First-principles data

ZnPt2Y (P4/mmm)
functional: r²SCAN
minimum optical phonon frequency ω_min at the Γ point (imaginary modes negative): 28.50 cm⁻¹

Ag2CuAsS4 (I-42m)
functional: HSE
minimum optical phonon frequency ω_min at the Γ point (imaginary modes negative): 42.31 cm⁻¹

Na4H2O2BrCl (Pm), -3% uniaxial strain along [010]
functional: r²SCAN
minimum optical phonon frequency ω_min at the Γ point (imaginary modes negative): 66.64 cm⁻¹

InZn2AgSe4 (I-42m)
functional: PBEsol+D3(BJ)
minimum optical phonon frequency ω_min at the Γ point (imaginary modes negative): 39.86 cm⁻¹

YSi2 (P6/mmm), uniaxial [1-100] strain of +1.2%
functional: LDA
minimum optical phonon frequency ω_min at the Γ point (imaginary modes negative): 135.4 cm⁻¹

Hg5CdS4Te2 (P3m1), uniaxial [11-20] strain of +1%
functional: Stillinger-Weber (force field)
minimum optical phonon frequency ω_min at the Γ point (imaginary modes negative): 23.35 cm⁻¹

Sn2Ag (Fm-3m), (111) plane strained biaxially by +1.6%
functional: HSEsol
minimum optical phonon frequency ω_min at the Γ point (imaginary modes negative): 87.68 cm⁻¹

NiRu2Y3 (P4/mmm), (110) plane strained biaxially by -1%
functional: SevenNet-0 (machine-learned potential)
minimum optical phonon frequency ω_min at the Γ point (imaginary modes negative): 54.48 cm⁻¹

HfTiIr2Au2Ga2 (P-4m2)
functional: GGA-PBEsol
minimum optical phonon frequency ω_min at the Γ point (imaginary modes negative): 57.66 cm⁻¹
ρph(300 K) in the ab plane: 99.94 uOhm cm
phonon-limited resistivity along the c axis at 300 K: 231.0 uOhm cm
λe-ph: 0.623
electron mean free path at 300 K: 3.233 nm

Al3CuLa (I4mm)
functional: GGA-PBEsol
minimum optical phonon frequency ω_min at the Γ point (imaginary modes negative): 107.0 cm⁻¹

ZnCd5S3Se3 (R3)
functional: r²SCAN
minimum optical phonon frequency ω_min at the Γ point (imaginary modes negative): 39.66 cm⁻¹

ZnLa3O (Pm-3m)
functional: vdW-DF2
minimum optical phonon frequency ω_min at the Γ point (imaginary modes negative): 83.23 cm⁻¹

SnAg2MgTe4 (I-4), uniaxial [100] strain of +1.2%
functional: HSE
minimum optical phonon frequency ω_min at the Γ point (imaginary modes negative): 30.87 cm⁻¹

AlCuTe2 (I-42d), (100) plane strained biaxially by +1.5%
functional: GGA-PBEsol
minimum optical phonon frequency ω_min at the Γ point (imaginary modes negative): 58.49 cm⁻¹

BaCa3Te4 (P4/mmm)
functional: CAM-B3LYP+SOC
minimum optical phonon frequency ω_min at the Γ point (imaginary modes negative): 37.77 cm⁻¹

Hg2Cd2Mg2TeS5 (C2), uniaxial [010] strain of -1.5%
functional: MACE-MPA-0 (machine-learned potential)
minimum optical phonon frequency ω_min at the Γ point (imaginary modes negative): 14.56 cm⁻¹

AuO2F6 (P-1)
functional: rVV10
minimum optical phonon frequency ω_min at the Γ point (imaginary modes negative): 82.18 cm⁻¹

AlGa3N4 (R3m), uniaxial [11-20] strain of -0.8%
functional: HSE
minimum optical phonon frequency ω_min at the Γ point (imaginary modes negative): 107.4 cm⁻¹

L10 NiPt (P4/mmm)
functional: HSEsol
minimum optical phonon frequency ω_min at the Γ point (imaginary modes negative): 174.0 cm⁻¹

RhAgCaH6 (F-43m), uniaxial [001] strain of -1.5%
functional: GGA-PBEsol
minimum optical phonon frequency ω_min at the Γ point (imaginary modes negative): -140.2 cm⁻¹
⟨ε∞⟩: 5.981
mean long-wavelength refractive index: 2.446
optical birefringence (extraordinary minus ordinary): -0.010

AlRaO6I (P312)
functional: PET-MAD-S 1.6 (machine-learned potential)
minimum optical phonon frequency ω_min at the Γ point (imaginary modes negative): 93.23 cm⁻¹

CdZnLi2Rb2Se4 (C222)
functional: GGA-PBEsol
minimum optical phonon frequency ω_min at the Γ point (imaginary modes negative): 51.83 cm⁻¹
⟨ε∞⟩: 5.302
mean long-wavelength refractive index: 2.303

Tl3H2F (I4/mmm)
functional: HSE
remark: doubtful: it relaxed to a cell whose proportions differ from the given one's by over 8%
minimum optical phonon frequency ω_min at the Γ point (imaginary modes negative): -423.3 cm⁻¹

BaSi2 (P6/mmm)
functional: LDA
minimum optical phonon frequency ω_min at the Γ point (imaginary modes negative): -84.02 cm⁻¹

ZrLi2F6 (P-31m)
functional: GGA-PBEsol
minimum optical phonon frequency ω_min at the Γ point (imaginary modes negative): 161.4 cm⁻¹
⟨ε∞⟩: 2.371
mean long-wavelength refractive index: 1.540
optical birefringence (extraordinary minus ordinary): 0.011

BiCu2LaO2Se2 (P4mm), (100) plane strained biaxially by +1%
functional: HSE
minimum optical phonon frequency ω_min at the Γ point (imaginary modes negative): 30.13 cm⁻¹

Ba2OsH6 (Fm-3m)
functional: HSE
minimum optical phonon frequency ω_min at the Γ point (imaginary modes negative): 100.3 cm⁻¹

Ag3Cs3P2 (R-3m)
functional: PET-OMAD-S (machine-learned potential)
minimum optical phonon frequency ω_min at the Γ point (imaginary modes negative): 45.62 cm⁻¹

Ag3PS4 (Pmn2_1), (001) plane strained biaxially by +0.5%
functional: HSE
minimum optical phonon frequency ω_min at the Γ point (imaginary modes negative): 29.61 cm⁻¹

CdHgS2 (R3m), at 4.5 GPa
functional: PET-OMat-S (machine-learned potential)
minimum optical phonon frequency ω_min at the Γ point (imaginary modes negative): 21.15 cm⁻¹

TiHfSi (Ima2)
functional: r²SCAN
minimum optical phonon frequency ω_min at the Γ point (imaginary modes negative): 121.5 cm⁻¹

Sr2Ag (Pnnm)
functional: GGA-PBEsol
minimum optical phonon frequency ω_min at the Γ point (imaginary modes negative): 39.47 cm⁻¹